Calculated properties

tetragonal Ti2MnIr2AgGa2 in P-4m2 | r2SCAN+SOC | manganese orbital moment m_orb for S ∥ c 0.025 μB | mL(Mn) with spins along the a direction 0.034 μB
monoclinic RhPd8Ag2 in C2/m | r2SCAN+SOC | MAE density 0.39 MJ/m³ | magnetic anisotropy ΔE 0.41 meV per magnetic atom | magnetocrystalline anisotropy field μ₀H_A 3.5 T | dimensionless magnetic hardness (κ) 2.53 | theoretical maximum energy product 15 kJ/m³
tetragonal Mn3Rh4Sb in I4/mmm | r2SCAN+SOC | rhodium orbital moment m_orb for S ∥ c 0.017 μB | mL(Rh) with spins along the a direction 0.015 μB
tetragonal Sr3BN3 in P4/mmm | HSE06+SOC | S (undoped, 600 K) -462 μV/K
rhombohedral MgIn2IrO6 in R3 | r²SCAN | Ir NQCC (absolute value) 617 MHz | frequency of the uppermost Ir NQR line 311 MHz
rhombohedral ZnGeAsP in R3m, p-type carriers | HSE06+SOC | maximum S²σ/τ at 300 K 8.0 ×10¹⁰ W/(m K² s) | maximum S²σ/τ at 600 K 23 ×10¹⁰ W/(m K² s) | maximum S²σ/τ at 900 K 40 ×10¹⁰ W/(m K² s)
MnInF5 in Immm | r2SCAN+SOC | MAE density 0.021 MJ/m³ | magnetic anisotropy ΔE 0.014 meV per magnetic atom
tetragonal CoPt2 in I41/amd | r²SCAN | EFG asymmetry parameter η at the Co site 0.11